CoPtSi4 (cobalt platinum silicide) [R-3m, no. 166]
functional: r²SCAN
density of states within about 0.4 eV of the Fermi level: 0.186 states/eV per atom

CuNi3Zn4 [I4/mmm], Ag substituting for Ni (next to 4 Ni and 8 Zn), under +1.6% of biaxial strain in the (001) plane, 16.7% Ag
functional: PBEsol
density of states within about 0.4 eV of the Fermi level: 0.411 states/eV per atom